Simulation summary

Compound	Symmetry	Theory	Formation energy [eV per atom]
Cu2Ge2Se3	I213	r2SCAN+rVV10	-0.12